First-principles data

scattering in proportion to the density of states in r²SCAN with spin-orbit coupling run on L21 Fe2TiGe, temperature: 600, doping: 21 finished: Seebeck coefficient at 600 K and an electron concentration of 10²¹ cm⁻³ with a scattering rate proportional to the density of states = -215 uV/K, thermopower at 600 K for hole doping of 10²¹ cm⁻³ in the DOS scattering model = 16 uV/K
r²SCAN+rVV10, with independent particles run on Ga8Bi3Sb5 (gallium bismuth antimonide) (space group P-4, no. 81) finished: thin-film extinction coefficient (k) at λ = 365 nm = 2.47, n (film, λ = 365 nm) = 4.07
r²SCAN+rVV10 run on Ag4CuI5 (silver copper iodide) (space group P4/n, no. 85) finished: V/N = 30 Å3/atom
DFT (r2SCAN) run on In3GaTeSe3 (space group R3m), (11-20) surface finished: specific surface energy = 0.6 J/m2
PBE0 run on LuHgF5 (lutetium mercury fluoride) (space group P63/m, no. 176) finished: E_f = -3.0 eV/atom
r²SCAN+D4 run on GeNbOI4F (space group C2, no. 5) (remark: without spin-orbit coupling) finished: calculated E_g = 0.0 eV
r²SCAN, from the optical spectrum run on Ba3FeMo2O9 (barium iron molybdenum oxide) (space group P4/mmm, no. 123), wavelength: 555, thickness: 200 finished: plasma frequency ω_p of the free electrons = 2.37 eV
r²SCAN+DMFT at 600 K with no U on the anions, paramagnetic, from the conductivity under 0.5 eV run on Ti4ON4 (space group I4/mmm, no. 139), double counting: following, bands: r2scan, kelvin: 600, wavelength: 633 finished: DMFT plasma frequency from the optical conductivity below 0.5 eV = 4.28 eV
an optimally tuned hybrid with spin-orbit coupling run on Ba3Zr2O7 (barium zirconium oxide) (space group I4/mmm, no. 139) finished: calculated E_g = 5.3 eV
DFT (r2SCAN) run on intermetallic NiPt2Sn4 (space group R-3m, no. 166) finished: G = 43 GPa, elastic modulus = 116 GPa
r²SCAN+rVV10 run on ScSiSe3 (space group P-31m, no. 162) finished: G = 20 GPa, elastic modulus = 49 GPa
TASK run on ZrPtGe (space group F-43m) finished: calculated E_g^dir − E_g (TASK) = 1.00 eV
hybrid DFT (HSE06) run on BeWN2 (beryllium tungsten nitride) (space group P63mc, no. 186) finished: calculated E_g = 1.9 eV
hybrid DFT (HSE06) run on intermetallic Ba3CaMg5Bi6 (space group Cm, no. 8) finished: calculated smallest direct gap = 1.09 eV
Boltzmann equation in r²SCAN+rVV10 run on MgZn4S5 (magnesium zinc sulfide) (space group I-4, no. 82), temperature: 300 finished: mean phonon thermal conductivity κ_ph at 300 K calculated using r2SCAN with van der Waals corrections = 20.9 W m⁻¹ K⁻¹, lattice thermal conductivity along the least conductive direction at 300 K (BTE, r2SCAN) = 20.30 W m⁻¹ K⁻¹, κ_L anisotropy (max/min) at 300 K from the r²SCAN phonon BTE = 1.05, mean relative spectral width of the phonon modes at 300 K from Boltzmann transport theory at the r²SCAN level = 1.46 %, Wigner coherence term as a fraction of the total lattice thermal conductivity at 300 K (r2SCAN, Boltzmann transport) = 0.77 %
r²SCAN+U run on WMoO4 (tungsten molybdenum oxide) (space group P2/c, no. 13) finished: V/N = 12 Å3/atom
r²SCAN+rVV10 run on rock salt MgSe finished: E_f = -1.5 eV/atom [lab value: formation enthalpy = -272 kJ/mol (NaCl type (B1), 298 K)]
r²SCAN+U run on Tl4TiSnO6 (thallium titanium tin oxide) (space group P21/m, no. 11) finished: K_0 = 21 GPa
r²SCAN+rVV10 run on Au2Hg (space group Immm), (101) surface finished: specific surface energy = 0.8 J/m2
DFT (r2SCAN) run on LiHf3N4 (lithium hafnium nitride) (space group I-43m, no. 217) finished: G = 154 GPa, elastic modulus = 371 GPa
a learned potential, on a structure that the potential relaxed and DFT didn't run on TiB2O5 (space group P21/c, no. 14) finished: MLIP-relaxed volume (no DFT relaxation) = 7.80 Å3/atom, E_f (MLIP energy and geometry, not DFT-relaxed) = -2.811 eV/atom, energy relative to competing phases from a machine-learning potential, on a geometry optimized with the potential but not with DFT = 93 meV/atom
r²SCAN+rVV10 run on (010) AgSi2SbAs2 surface (space group Cmc21, no. 36) finished: specific surface energy = 0.6 J/m2
hybrid DFT (HSE06) run on GaSbO4 (space group Cmmm, no. 65) finished: magnetic moment per atom = 0.0 μB/atom
DD-r²SCANH with spin-orbit coupling run on CuBe2GaTe4 (copper beryllium gallium telluride) (space group I-4, no. 82) finished: calculated E_g = 1.4 eV
r²SCAN+rVV10 run on BaPr3Cu4 (space group P-6m2) finished: E_f = -0.1 eV/atom
DFT (r2SCAN) run on W2IrB2 (tungsten iridium boride) (space group Immm, no. 71) finished: E_f = -0.3 eV/atom
hybrid DFT (HSE06) run on LaBiO3 (lanthanum bismuth oxide) (space group R-3, no. 148) finished: calculated smallest direct gap = 4.37 eV, calculated E_g (with SOC) = 4.22 eV, density = 7.45 g/cm3, energy above the convex hull of competing phases = 91 meV/atom
DFT (r2SCAN) run on Sn2TeS (space group Pmn21), (021) surface finished: specific surface energy = 0.2 J/m2
DFT (r2SCAN) run on Cu2MoO4 (copper molybdenum oxide) (space group C2/c, no. 15) finished: density = 4.12 g/cm3, energy above the convex hull of competing phases = 93 meV/atom, E_coh = 4.86 eV/atom
BSE on r²SCAN run on SiS2F12 (space group R-3) finished: sulfur K-edge XANES linear dichroic signal = 2.20 Mb, BSE core-exciton binding energy of the first S K-edge peak = 7.2 eV
r²SCAN+rVV10 run on intermetallic K2InGaSn4 (space group P21, no. 4) finished: K_0 = 37 GPa
phonons alone in r²SCAN, at 300 K run on rock-salt ZrC (space group Fm-3m) finished: electron λ_mfp (300 K, r2SCAN) = 20.5 nm